{"formula": "PbCaTiRuO6", "sg": "#82", "xc": "DFT (PBE)", "remark": "doubtful: the cell and its end members may not have kept one structure", "energy of mixing from PbCaRu2O6 and PbCaTi2O6 in the I-42m structure [meV/atom]": -8.545}